Simulation summary

HSE06 predicts that the Mg₃PtRu₂Sn₃ (10-10) surface [P-62m] (6.5 Å film) (remark: doubtful: it includes the strain energy of another functional's geometry) has a surface energy γ of 1.31 J/m². MACE-MPA-0 (machine-learned potential) predicts that Ni substituting for Pt in MgTiIrPt [I-4m2] (1 in 8) has a substitution energy E_sub of 1.19 eV.